Simulation summary

BiLaTe (Pnma), neutral vacant Bi site (Vac$_{Bi}$), 24-atom supercell, elemental reference states by r2SCAN meta-GGA => formation energy E$_f$ 1.43 eV
Hf6GaP2 (P-62m) by SOGGA => DOS near E$_F$ (about ±0.2 eV) 0.273 states/eV per atom
BeSiP$_2$ (Pmn2$_1$) by r2SCAN meta-GGA => atomic volume 16.7 Å^3/atom
GaAg$_6$Au$_5$ (Immm) by r2SCAN+SOC (remark: doubtful: it includes the strain energy of another functional's geometry) => E$_f$ -0.07 eV/atom